Calculated properties

We ran HSE06 on Sr4Mg4GaSn3 (Pm) and found that its average DOS within approximately ±0.4 eV of the Fermi level is 0.230 states/eV per atom.

We ran PBEsol on Y2Ni2Ga (Immm) and found that its average DOS within approximately ±0.4 eV of the Fermi level is 0.767 states/eV per atom.

When tantalum disilicide (P3212) is calculated with optB88-vdW, the average DOS within approximately ±0.4 eV of the Fermi level is 0.296 states/eV per atom.

We ran SG4 on In2Ga6N7Sb (Pm) and found that its average DOS within approximately ±0.4 eV of the Fermi level is 0.105 states/eV per atom.

We ran vdW-DF-cx on H(N) (site 4 of 4) in Hf3Ti4N7 (R-3m) (14.3% H substitution) and found that its average DOS within approximately ±0.4 eV of the Fermi level is 0.404 states/eV per atom.

When Pd3Cu13 (Amm2) is calculated with HSE12s, the average DOS within approximately ±0.4 eV of the Fermi level is 0.202 states/eV per atom.

When a neutral Ni vacancy (next to 4 Co and 8 Ni) in Co3Pd2Ni5 (Cm) (30-atom cell) is calculated with PBEsol, the average DOS within approximately ±0.4 eV of the Fermi level is 1.269 states/eV per atom, the near-E_F spin polarization is -66.07 %, the net μ_spin per cell is 27.13 Bohr magnetons and the max. atomic spin moment m_s is 1.896 Bohr magnetons.

When V(S)^0 (site 1 of 7) in Nb2W2S7Te (P1) (24-atom host supercell) is calculated with GFN1-xTB (tight binding), the average DOS within approximately ±0.4 eV of the Fermi level is 0.528 states/eV per atom.

We ran r2SCAN on Ru(Ge)^0 in Zr4Ru7Ge6 (Im-3m) (34-atom host supercell) and found that its average DOS within approximately ±0.4 eV of the Fermi level is 0.515 states/eV per atom.

When CoCuAl (P3m1) is calculated with r2SCAN, the average DOS within approximately ±0.4 eV of the Fermi level is 0.482 states/eV per atom, the near-E_F spin polarization is -27.89 % and the max. atomic spin moment m_s is 1.515 Bohr magnetons.

We ran PBEsol on NbMo8 (I4/mmm) and found that its average DOS within approximately ±0.4 eV of the Fermi level is 0.587 states/eV per atom.

When Zr3V3C (Fd-3m) is calculated with HISS, the average DOS within approximately ±0.4 eV of the Fermi level is 0.962 states/eV per atom.

We ran r2SCAN on Ti9MnGe7 (P3) (close pair) and found that its average DOS within approximately ±0.4 eV of the Fermi level is 0.611 states/eV per atom, its near-E_F spin polarization is -0.60 %, its net μ_spin per cell is 4.51 Bohr magnetons, its max. atomic spin moment m_s is 3.602 Bohr magnetons and its pair interaction energy E_int (negative values indicate attraction) is 0.078 eV.

When Nb5Se2 (I4/mmm) is calculated with HSE06+D3(BJ), the average DOS within approximately ±0.4 eV of the Fermi level is 0.549 states/eV per atom.

We ran LDA on V(P)^0 in LaIrSiP (P4/nmm) (32-atom host supercell) and found that its average DOS within approximately ±0.4 eV of the Fermi level is 0.383 states/eV per atom.

We ran PBEsol on Hf(W) (site 2 of 3) in TiW7 (P-4m2) (substitution level 1/28) and found that its average DOS within approximately ±0.4 eV of the Fermi level is 0.693 states/eV per atom.